{"formula": "α-quartz silica", "sg": "P3221, No. 154", "case": "Mg-As pair (MgSi–AsSi), lowest formation energy configuration for each q", "xc": "HSEsol", "remark": "not checked against measurements", "Ω_rel for q = -1 with EF at the valence-band maximum [Å3]": 12.5, "ΔV_rel (q = -1, EF = EC) [Å3]": -4.1, "linear strain dependence of the formation energy under in-plane biaxial tension on (001), defect charge -1, Fermi level pinned at the valence band edge [meV/%]": -58, "strain sensitivity of the defect formation energy under [100] uniaxial tensile stress, signed minimum over orientations (q = -1, Fermi level at VBM) [meV/%]": -50, "strain coefficient of the formation energy (tension positive) for uniaxial loading along [100] with free lateral relaxation, most positive over orientations, charge -1, Fermi level at EV [meV/%]": 15}
{"formula": "hydroxylated monoclinic HfO2(-111), with 2.3 terminal OH and 2.3 bridging OH per nm²", "case": "band of the bend of OH bonded to two Hf (the lower in wavenumber of 2 such; 2 modes per cell) at the reacting site before the step O-H* + Si2Cl6 → O-Si(SiCl3)Cl2* + HCl (SiCl3 = trichlorosilyl), 1.3 nm² cell", "xc": "DFT-PBEsol", "remark": "not checked against measurements", "infrared band strength per cell for out-of-plane polarisation [km/mol]": 43}